First-principles data

harmonic transition-state theory on r2SCAN+rVV10//rev-vdW-DF2 predicts that IrH(CO)3* + H* -> Ir(CO)3* + H2* on Al/Ir-terminated IrAl (110) (remark: the same calculation in rev-vdW-DF2 missed its lab check on barriers; only an estimate, as no saddle converged) has a log10 of the forward rate coefficient in s⁻¹ per surface site at 200 °C, for unit coverages of the reactants of -2.6, a log10 of the forward rate coefficient in s⁻¹ per surface site at 300 °C, for unit coverages of the reactants of 0.1, a log10 of the forward rate coefficient in s⁻¹ per surface site at 400 °C, for unit coverages of the reactants of 1.9 and a base-10 logarithm of the per-site reverse rate constant in s⁻¹ at 300 °C and unit coverages of 4.8.